Simulation summary

We ran HISS + transition-state theory with r2SCAN prefactors on O-vacancy defect in an a-In-Zn-O film composition of In:Zn = 1:3 (atomic) (mean over samples) (remark: a learned potential made the glass; not checked against measurements) and found that its log10 D (cm²/s) at 200 °C, EF at the CBM, with trapping in charge state 0 is -18.0, its log10 D (cm²/s) at 300 °C, EF at the CBM, with trapping in charge state 0 is -15.0 and its log10 D (cm²/s) at 400 °C, EF at the CBM, with trapping in charge state 0 is -12.9.
We ran HISS + transition-state theory with r2SCAN prefactors on O-vacancy defect in an a-Ga-Zn-O film composition of Ga:Zn = 2:1 (atomic) (168-atom sample no. 2) (remark: a learned potential made the glass; not checked against measurements) and found that its log10 of the defect diffusion coefficient in cm²/s for charge state +2 at 100 °C is -26.4 and its log10 of the defect diffusion coefficient in cm²/s for charge state +2 at 200 °C is -20.9.
When interstitial H in non-crystalline In-W oxide of metal ratio In:W = 5:1 (165-atom sample no. 1) is calculated with HISS + transition-state theory with r2SCAN prefactors (remark: a learned potential made the glass; the activation energy is too high, to judge by measurements on In-Ga-Zn oxides), the log10 of the defect diffusion coefficient in cm²/s for charge state +1 at 100 °C is -19.7, the log10 of the defect diffusion coefficient in cm²/s for charge state +1 at 200 °C is -15.9, the log10 of the defect diffusion coefficient in cm²/s for charge state +1 at 300 °C is -13.5 and the log10 of the defect diffusion coefficient in cm²/s for charge state +1 at 400 °C is -11.7.
We ran r2SCAN + transition-state theory on interstitial H in non-crystalline In-Ga oxide of metal ratio In:Ga = 1:1 (180-atom sample no. 1) (remark: a learned potential made the glass; the activation energy is too high, to judge by measurements) and found that its log10 of the defect diffusion coefficient in cm²/s for charge state +1 at 100 °C is -17.6, its log10 of the defect diffusion coefficient in cm²/s for charge state +1 at 200 °C is -14.3, its log10 of the defect diffusion coefficient in cm²/s for charge state +1 at 300 °C is -12.2 and its log10 of the defect diffusion coefficient in cm²/s for charge state +1 at 400 °C is -10.8.